(112̄0)-oriented trigonal Al1 Ga1 P1 Sb1 surface (space group P3m1), 8.3 Å thick film / DFT (r2SCAN) / computed bandgap energy 1.47 eV
Bi1 Sb3 Se4 Te2, neutral missing Sb atom (site 3 of 3) in a sheet, 20-atom host supercell, chemical potentials taken from the elemental phases / DFT (LDA) (remark: doubtful: it includes the strain energy of another functional's geometry) / formation energy E_f 2.62 eV
tetragonal Nb₅Ge₃, Bi at the Ge position (9-fold site), 8.33% Bi doping / DFT-PBE / density of electronic states g(E) within roughly 0.4 eV on either side of the Fermi level 0.488 states/eV per atom
YScInN3 (space group I4mm), (110) surface, 9.4 Å film / DFT (r2SCAN) / electron affinity 2.57 eV
GeSiN2O (space group P21), neutral Si vacancy, 30-atom cell, from the pure elements / DFT-PBEsol / formation energy E_f 13.12 eV
(100)-oriented orthorhombic O4 Ta1 V1 surface (space group Cmmm), 13.1 Å thick film / DFT-PBEsol (remark: doubtful: differences from other cells or methods may come from unequal k-meshes, smearings or other settings) / maximum spin magnetic moment on a single atom 1.355 Bohr magnetons
PdSe2 (space group Pa-3), S substituting for Se, 1 in 16 / DFT (r2SCAN) / density of electronic states g(E) within roughly 0.4 eV on either side of the Fermi level 0.554 states/eV per atom
Cd1 Mg3, (111) thin film, approx. thickness 8 Å, Bi instead of the outermost Cd / DFT (LDA) / electron work function 4.03 eV
(110)-oriented tetragonal Al1 Co1 Rh1 Ti1 surface (space group P4mm), 8.5 Å thick film / DFT (r2SCAN) / computed bandgap energy 0.00 eV
trigonal As1 Ga6 N3 P2 (space group P31m), Zn at the Ga position (next to 3 N), 5.56% Zn doping / DFT (LDA) / lattice parameter a 6.016 angstrom / c-axis lattice parameter 5.887 angstrom / mean dopant–neighbour distance over the 3 closest atoms 2.163 angstrom / relative change in volume per atom -0.636 %
MnP-type WP (space group Pnma), (100) surface, 11.4 Å film / DFT (r2SCAN) (remark: doubtful: it includes the strain energy of another functional's geometry) / E_surf 2.40 J m⁻²
GeSiO4 (space group I41md), (110) surface, 6.5 Å film / HSE06@PBE / computed E_g^dir 4.620 eV
(112̄0)-oriented trigonal Al2 Ga1 P3 surface (space group P3m1), 7.7 Å thick film / DFT (r2SCAN) / ionization energy 5.93 eV
monoclinic Mo1 S6 V1 W1 (space group Cm), freestanding sheet, 1-layer / rev-vdW-DF2 / energy of cleavage 0.43 J m⁻²
InGa2As3 (space group P3m1), (11-20) surface, 4.2 Å film / DFT-PBE / electron affinity 3.69 eV
orthorhombic Ge1 Se2 Sn1 (space group Pmc2₁), freestanding sheet, 1-layer / rev-vdW-DF2 / average electron effective mass 0.36 m₀
(100)-oriented orthorhombic Al1 Ga1 In1 Sb3 surface (space group Imm2), 8.9 Å thick film / PBEsol+D3 / ionization energy 4.53 eV
In2SeS (space group Pmn21), (100) surface, 4.0 Å film / PET-OMat-S (machine-learned potential) / E_surf 0.20 J m⁻²
orthorhombic Mo1 Te4 W1 (space group Pmma), freestanding sheet, layer count 3 / HSE06@PBE / ionization energy 4.78 eV
HfTi4N5 (space group R-3m), Na substituting for Hf, 1 in 4 / PET-OMAD-S (machine-learned potential) / substitutional energy 2.42 eV
trigonal S3 Te1 Zr2 (space group P3m1), neutral missing Te atom, supercell of 24 atoms / DFT (r2SCAN) (remark: doubtful) / density of electronic states g(E) within roughly 0.4 eV on either side of the Fermi level 0.339 states/eV per atom
tetragonal Ba2 Cu3 O8 Y1 (space group P4/mmm), S at the O position (site 1 of 3), 6.25% S doping / DFT (r2SCAN) / lattice parameter a 3.932 angstrom / c-axis lattice parameter 11.71 angstrom / mean dopant–neighbour distance over the 2 closest atoms 2.157 angstrom / relative change in volume per atom 5.073 %
(010)-oriented orthorhombic Ir1 Ni1 Si2 surface (space group Pmc2₁), 17.9 Å thick film / DFT (r2SCAN) / density of electronic states g(E) within roughly 0.2 eV on either side of the Fermi level 0.301 states/eV per atom
Ga4AlP4Sb (space group Cm) / GFN1-xTB (tight binding) / V/N 23.2 Å³/atom